At the rev-vdW-DF2 level, solid Ga(C14H26N3)(Me)2 (C14H26N3 has SMILES CC(C)(C)NCc1ccc(CNC(C)(C)C)[n-]1) (molecular crystal, space group P-1, 2 formula units per primitive cell, hypothetical packing copied from the Al analogue) shows a ρ of 1.243 g/cm³.

At the r2SCAN+rVV10 level, a-SiOCN (11 at.% H, Si₄₀O₄₀N₁₈C₁₀H₁₄ supercell) (cell size: 122 atoms, number of cells: 5) (remark: the glass is a bond-switching model) shows a density of 2.34 g/cm³.

At the PBEsol level, chemical (antisite) disorder in AlPd (space group P2₁3) (LRO parameter 0.00, ordered = 1, random = 0) (remark: the lattice partly rebuilt itself on relaxing; a cell changed shape, which a film might not allow) shows a mass density of 7.42 g/cm³ and a relative volume difference from the pristine crystal with the same number of sites (uncertain by 0.5 percentage points or more) of 4.8 %.

At the r2SCAN+rVV10 level, polar orthorhombic (Pca21) Hf0.5Zr0.5O2 with Dy on 12.5% of the cation sites and compensating vacancies on 3.12% of the O sites (stress-free, one quasi-random Hf14Zr14Dy4O62 cell) shows a ρ of 8.205 g/cm³ and an effective polar phonon frequency of 286 cm^-1.

At the PBEsol level, a random distribution of osmium vacancies in AlOs (space group Pm3̄m) (defect-to-lattice-site ratio 6.1:100, corresponding to 12% of the osmium positions) shows a mass density of 12.1 g/cm³ and a relative volume difference from the pristine crystal with the same number of sites (uncertain by 0.5 percentage points or more) of -1.1 %.

According to r2SCAN+rVV10, wurtzite AlN with 16.7% Y on the cation sublattice ((0001) thin film under 0% biaxial strain, one quasirandom Al₄₀Y₈N₄₈ supercell) has a ρ of 3.731 g/cm³, an effective frequency of polar phonons polarised perpendicular to c of 600 cm^-1 and an effective polar phonon frequency (∥ c) of 520 cm^-1.

According to r2SCAN+rVV10, wurtzite Ga₀.₇₅Sc₀.₂₅N with 2.08% La on the cation sublattice (fully relaxed, single Ga₃₅Sc₁₂LaN₄₈ SQS) has a ρ of 5.392 g/cm³, an effective frequency of polar phonons polarised perpendicular to c of 529 cm^-1 and an effective polar phonon frequency (∥ c) of 466 cm^-1.

According to r2SCAN+rVV10, vacancy-compensated Sc-doped Pca2₁ Hf₀.₅Zr₀.₅O₂, Sc on 12.5% of cation sites and vacancies on 3.12% of O sites ((001) thin film under 0% biaxial strain, one quasirandom Hf₁₄Zr₁₄Sc₄O₆₂ supercell) has a ρ of 7.678 g/cm³ and an effective polar phonon frequency of 272 cm^-1.

At the PBEsol level, a random distribution of titanium vacancies in titanium disilicide (space group Fddd) (defect-to-lattice-site ratio 11.9:100, corresponding to 36% of the titanium positions) shows a mass density of 3.63 g/cm³ and a relative volume difference from the pristine crystal with the same number of sites (uncertain by 0.5 percentage points or more) of -3.7 %.

According to rev-vdW-DF2, Ga(NH₃)Cl₃ (solid) (molecular crystal, space group Pbca, 8 formula units per primitive cell, hypothetical packing copied from the Al analogue) has a ρ of 2.262 g/cm³, a lattice constant along the shortest cell axis of 9.849 angstrom, a second-longest unit-cell edge of 9.972 angstrom, a lattice constant along the longest cell axis of 11.547 angstrom and a lowest optical phonon frequency ω_opt(Γ) of 15 cm^-1.

At the r2SCAN+rVV10 level, vacancy-compensated Sr-doped Pca2₁ Hf₀.₅Zr₀.₅O₂, Sr on 3.12% of cation sites and vacancies on 1.56% of O sites ((001) thin film under +1% biaxial strain, one quasirandom Zr₁₆Hf₁₅SrO₆₃ supercell) shows a ρ of 7.931 g/cm³ and an effective polar phonon frequency of 292 cm^-1.

At the r2SCAN+rVV10 level, wurtzite GaN with Sc on 12.5% of the cation sites (stress-free, one quasi-random Ga42Sc6N48 cell) shows a ρ of 5.743 g/cm³, an effective frequency of polar phonons polarised perpendicular to c of 550 cm^-1 and an effective polar phonon frequency (∥ c) of 512 cm^-1.

At the rev-vdW-DF2 level, solid Cu2(C9H19N2O)2 (C9H19N2O has SMILES CCOC(=NC(C)C)[N-]C(C)C) (P21/c phase, molecular solid, 2 formula units in each primitive cell) shows a ρ of 1.395 g/cm³, a cell edge length parallel to the unique axis of 16.107 angstrom and a lowest optical phonon frequency ω_opt(Γ) of 21 cm^-1.

According to r2SCAN+rVV10, layer-ordered wurtzite AlN with Sc on 16.7% of cation sites, all in every second (0001) cation layer (no external stress, supercell composition Al₄₀Sc₈N₄₈) has a ρ of 3.332 g/cm³, an effective frequency of polar phonons polarised perpendicular to c of 642 cm^-1 and an effective polar phonon frequency (∥ c) of 567 cm^-1.

According to r2SCAN+rVV10, wurtzite AlN with 4.17% B on the cation sublattice ((0001) thin film under 0% biaxial strain, one quasirandom Al₄₆B₂N₄₈ supercell) has a ρ of 3.294 g/cm³, an effective frequency of polar phonons polarised perpendicular to c of 674 cm^-1 and an effective polar phonon frequency (∥ c) of 625 cm^-1.

According to r2SCAN+rVV10, tetragonal P42/nmc ZrO₂ containing 6.25 La atoms per 100 cation sites and 1.56 compensating vacancies per 100 O sites (dopants successively filling adjacent cation sheets normal to the polar phase's [010] direction) (no external stress, supercell composition Zr₃₀La₂O₆₃) (remark: the tetragonal cell is distorted, and is tetragonal only on average) has a ρ of 6.105 g/cm³ and an effective polar phonon frequency of 223 cm^-1.